Computed values

In₂PSb in #11, (010)-oriented surface, 5.5 Å thin film
functional: BEEF-vdW
remark: doubtful: it includes the strain energy of another functional's geometry
surface energy σ: 0.37 J/m²

GaRuMg in #107, (110)-oriented surface, 6.7 Å thin film
functional: MS1
remark: doubtful: it includes the strain energy of another functional's geometry
surface energy σ: 1.60 J/m²

CuCo in #166, (101̄1)-oriented surface, 4.3 Å thin film
functional: HSE
remark: doubtful: it includes the strain energy of another functional's geometry
surface energy σ: 1.67 J/m²

Fe₅Ti₄Zr in #123, (110)-oriented surface, 8.4 Å thin film
functional: MACE-MPA-0 (machine-learned potential)
surface energy σ: 2.21 J/m²

Pt₂Te in #194, (0001)-oriented surface, 8.7 Å thin film
functional: rVV10
surface energy σ: 2.00 J/m²

HfZr4Zn in P4/mmm, (110) surface, 6.6 Å film
functional: HSE
remark: doubtful: it includes the strain energy of another functional's geometry
surface energy σ: 1.60 J/m²

InCu₂Pd₈ in #12, (100)-oriented surface, 13.2 Å thin film
functional: HSE
remark: doubtful: it includes the strain energy of another functional's geometry
surface energy σ: 1.53 J/m²

tetragonal WO3 in P4/ncc, (101) surface, 11.0 Å film
functional: r²SCAN
remark: doubtful: it includes the strain energy of another functional's geometry
surface energy σ: 2.57 J/m²

L10 NiCo in #123, (110)-oriented surface, 5.1 Å thin film
functional: LDA
remark: doubtful: it includes the strain energy of another functional's geometry
surface energy σ: 3.10 J/m²

Ag₂PdBa in #166, (112̄0)-oriented surface, 6.9 Å thin film
functional: GGA-PBEsol
surface energy σ: 0.87 J/m²

MgRuNiAl in F-43m, (110) surface, 16.8 Å film
functional: SevenNet-l3i5 (machine-learned potential)
surface energy σ: 1.47 J/m²

Sr₂P in #166, (112̄0)-oriented surface, 4.5 Å thin film
functional: r2SCAN+rVV10
surface energy σ: 0.65 J/m²

Au5BiS4 in P-1, (100) surface, 4.0 Å film
functional: r²SCAN
surface energy σ: 0.35 J/m²

AlCuNb in #107, (110)-oriented surface, 4.1 Å thin film
functional: HSE
remark: doubtful: it includes the strain energy of another functional's geometry
surface energy σ: 1.83 J/m²

AuSbS₂ in #2, (100)-oriented surface, 10.7 Å thin film
functional: r2SCAN+SOC
remark: doubtful: it includes the strain energy of another functional's geometry
surface energy σ: 0.21 J/m²

SnMoTi in #139, (110)-oriented surface, 8.9 Å thin film
functional: HSE
remark: doubtful: it includes the strain energy of another functional's geometry
surface energy σ: 1.72 J/m²

MgHf2Ni4Al in P-3m1, (10-10) surface, 10.7 Å film
functional: HSEsol
remark: doubtful: it includes the strain energy of another functional's geometry
surface energy σ: 2.50 J/m²

Sn₂Ga₃CoLa₃ in #189, (101̄0)-oriented surface, 19.2 Å thin film
functional: r²SCAN
surface energy σ: 0.76 J/m²

Rh₄Ir₅ in #139, (100)-oriented surface, 16.1 Å thin film
functional: optB88-vdW
remark: doubtful: it includes the strain energy of another functional's geometry
surface energy σ: 2.85 J/m²

Ga in #63, (010)-oriented surface, 8.0 Å thin film
functional: GGA-PBEsol
surface energy σ: 0.76 J/m²
experiment: Ga (Cmce): mean surface energy = 0.767 J/m² (283 to 293 K)

Al₄ZnIr₅ in #123, (110)-oriented surface, 8.4 Å thin film
functional: GAM
remark: doubtful: it includes the strain energy of another functional's geometry
surface energy σ: 2.50 J/m²

RhHfAs in #189, (101̄0)-oriented surface, 11.4 Å thin film
functional: r²SCAN
surface energy σ: 1.98 J/m²

Cr₃Mo₄ in #139, (100)-oriented surface, 7.5 Å thin film
functional: PET-OMat-S (machine-learned potential)
surface energy σ: 3.02 J/m²

Sc₄SiTe₃ in #139, (100)-oriented surface, 11.4 Å thin film
functional: HSE
remark: doubtful: it includes the strain energy of another functional's geometry
surface energy σ: 0.42 J/m²

Cr₂V₃ in #139, (001)-oriented surface, 7.3 Å thin film
functional: r²SCAN
surface energy σ: 2.77 J/m²

Ga₄Ti₂Sc in #139, (101)-oriented surface, 8.3 Å thin film
functional: LDA
remark: doubtful: it includes the strain energy of another functional's geometry
surface energy σ: 1.69 J/m²

Ga₃N₂P in #5, (100)-oriented surface, 15.2 Å thin film
functional: OFR2
remark: doubtful: it includes the strain energy of another functional's geometry
surface energy σ: 0.99 J/m²

PdGa3Sn in P21/m, (010) surface, 3.9 Å film
functional: HSEsol
remark: doubtful: it includes the strain energy of another functional's geometry
surface energy σ: 0.75 J/m²

Rh₄MnTi₅ in #123, (101)-oriented surface, 5.8 Å thin film
functional: HSE03
remark: doubtful: it includes the strain energy of another functional's geometry
surface energy σ: 2.64 J/m²

CdCN2 in R-3m, (11-20) surface, 15.9 Å film
functional: GAM
remark: doubtful: it includes the strain energy of another functional's geometry
surface energy σ: 0.44 J/m²

AlPt₂Sc₃ in #71, (100)-oriented surface, 5.3 Å thin film
functional: HISS+SOC
remark: doubtful: it includes the strain energy of another functional's geometry
surface energy σ: 1.56 J/m²

ZrNiAl-type AlPdGd, (101̄0)-oriented surface, 12.4 Å thin film
functional: GGA-PBEsol
surface energy σ: 1.46 J/m²